First-principles data

Crystal & Space group & System & Theory & Remark & Result \\
\hline
uncovered (111) face of rhodium & - & band of the antisymmetric deformation of CH3 bonded to Al (mixed with the antisymmetric deformation of CH3 bonded to Al and Rh; 2 modes per cell) at the reacting site before the step Cl* + AlMe2* → AlMe2Cl (earlier: AlMe2Cl monomer dissociates at its bond to Cl), cell covering 1.0 square nanometres & r2SCAN+rVV10 & such values missed their lab check in r2SCAN+rVV10 & intensity-weighted centroid of the harmonic frequencies 1425 cm^-1; harmonic wavenumber with deuterium substituted for hydrogen 1030 cm^-1 \\
a shorted capacitor of polar (Pca21) Hf0.5Zr0.5O2 (001) between Si-ended CoSi2(001) electrodes & - & 8 cation planes thick, ordered alloy, fluorite-type CoSi2 strained to fit the film, abrupt single-domain model, polarization counted from cubic fluorite, with 1/2 O added for each outermost cation at its top interface & PBEsol on r2SCAN+rVV10 geometries & not checked against measurements; the electrode is strained by up to 5.1% & shift in the average of the top and bottom electron barriers on switching the polarization from down to up -0.78 eV; E$_{up}$ − E$_{down}$ per unit area 0.00 J m⁻² \\
α-Al2O3 & R-3c & Tc on Al's site, net spin 3 μB at charge +1 and 2 μB at charge 0 & DD-r2SCAN & - & transition level ε(+/0) measured from the VBM 4.99 eV; transition level ε(+/0) measured down from the CBM 5.15 eV \\
one adsorbed Ti atom on an Au(100) substrate & - & - & transition-state theory on RPBE with r2SCAN+rVV10's prefactor & the same calculation in r2SCAN+rVV10 missed its lab check on barriers; the adatom is metastable, as it's lower once it enters or rearranges the surface; functionals disagree on its spin; the prefactor is assumed, and may be tenfold off; only a scale, as the barrier is under 3 kT & site-exchange rate per path with a top-layer atom, 25 °C 1.9e+12 s⁻¹; site-exchange rate per path with a top-layer atom, 100 °C 2.3e+12 s⁻¹; site-exchange rate per path with a top-layer atom, 250 °C 2.8e+12 s⁻¹; site-exchange rate per path with a top-layer atom, 400 °C 3.2e+12 s⁻¹ \\
single Ni dopant replacing a host atom 3.0 Å under the Mo(100) surface & - & - & RPBE on rescaled rev-vdW-DF2 geometries & the same calculation in rev-vdW-DF2 missed its lab check on pure metals; reference state: run without spin, though it may be magnetic & impurity segregation energy, E(this site) − E(same site type 4.6 Å deep) 0.00 eV \\
hydroxylated α-cristobalite SiO$_{2}$(101) (single silanols, 4.9 OH/nm²) & - & reaction O-SiH3* + glycol → O-SiH2(OCH2CH2OH)* + H2 (co-reactant's ligand exchange; following O-H* + SiH3(NiPr2) → O-SiH3* + HNiPr2; the grafted Si is bonded to one O of the surface), calculated in a cell of 1.63 square nanometers & rev-vdW-DF2//r2SCAN+rVV10 & r2SCAN+rVV10 missed its lab check on barriers; a higher saddle may lie on the way & E$_{a}$ (from the adsorbed state) 1.43 eV; ΔE‡ relative to separated reactants 0.45 eV; E$_{a}$,rev (from adsorbed products) 1.95 eV \\
interstitial Co in amorphous Al$_{3}$O$_{3}$N & - & charge state -1, averaged over the lowest-energy site in each cell & DFT-r2SCAN & this method missed its lab check; a learned potential made the glass & shortest Co–X distance (X = any atom) 2.12 angstrom \\
the gas-phase protolysis Ru(C2H5)Cp(CO)2 + HBr → RuCpBr(CO)2 + C2H6 & - & - & PBE0-D3(BJ)//ωB97X-D3(BJ) & the same calculation in ωB97M-V missed its lab check on activation energies & enthalpy change at 298 K from the separated reactants to the singlet activated complex of step 2 of 2 39.7 kJ/mol \\
β-Ga2O3 & C2/m & Ca on Ga's site next to Li on Ga's site, in its lowest form at each charge & DFT-HSE06 & not checked against measurements & ΔE$_{f}$ (q = -1, E$_{F}$ = E$_{VBM}$) at a hydrostatic volume change ΔV/V$_{0}$ = -1.5% 190 meV; ΔE$_{f}$ (q = -1, E$_{F}$ = E$_{VBM}$) at a hydrostatic volume change ΔV/V$_{0}$ = +1.5% -210 meV; formation enthalpy change of the defect in charge state -1 with -2% equibiaxial strain in the (001) plane, Fermi energy at the valence-band edge 520 meV; formation enthalpy change of the defect in charge state -1 with +2% equibiaxial strain in the (001) plane, Fermi energy at the valence-band edge -720 meV; formation energy change ΔE$_{form}$ at the VBM for defect charge -1 (uniaxial stress ∥ [100], -1% strain) 85 meV; formation energy change ΔE$_{form}$ at the VBM for defect charge -1 (uniaxial stress ∥ [100], +1% strain) -96 meV \\
InGaZnO4 & P2/m & Al on Ga's site next to Li on Zn's site, with its cations ordered, net spin 2 μB at charge +1 and 1 μB at charge 0 & HISS + one-dimensional multiphonon theory with HSE06 coupling & the pair isn't bound at some charges; the carrier changes its orbital on the way; from an extrapolated curve; such values missed their lab check badly, and real capture can be far faster & σ$_{p}$ (direct multiphonon, 300 K, q = 0) 5.4e-15 cm² \\
substitutional N_Si near the interface of SiO$_{2}$ with an Si(001) substrate & - & 1.5 Å inside Si, measured from interface 2, 2 O + 2 Si bonded & TASK & one site in one model; shallow levels aren't counted; a nearby site is lower; a lower state of another sort isn't counted; includes a wider rearrangement of the stack; its rebonding leaves an atom further out short of a bond & stable charge state at the Si VBM 0.00 e; equilibrium defect charge for the Fermi level at E$_{C}$ of Si -1 e \\
cubic Sc2O3 & Ia-3 & vacancy of Sc, on the Sc site with 6 O neighbours at a mean 2.12 Å, net spin 1 μB at charge +2 and 0 μB at charge +1 & DFT-HSE06 & the same atoms are lower as another defect; the spin is unsure; may be a broken-symmetry spin state; such energies were too low in their lab check & vertical emission energy for radiative electron capture at charge state +2 3.72 eV; vertical photoionisation energy for hole release from charge state +2 1.99 eV \\